Computed values

a-InGaZnO4 obtained at a quenching rate of 3 K ps⁻¹, Ga atom (with a share of the trapped electrons; neighbours O at 1.86, 1.92 and 1.99 Å; nearest metal In at 2.73 Å; 1.74 Å from the defect) at an O vacancy holding one H (charge -1; as H on metal; the missing O was bonded to 2 In and 1 Ga; nearest metals Ga at 1.7 Å, In at 1.8 Å, In at 2.2 Å, Ga at 3.3 Å and Zn at 3.5 Å) / r2SCAN ΔSCF (remark: not checked against measurements; a learned potential made the glass; it may ionize in a larger cell; metals trap two of the electrons, and in HSE06 such forms are almost never as stable as charge +1; without the cell's charged background, about 0.2 eV higher per unit of positive charge) / Ga 2p binding energy relative to the average for gallium in the defect-free film -0.80 eV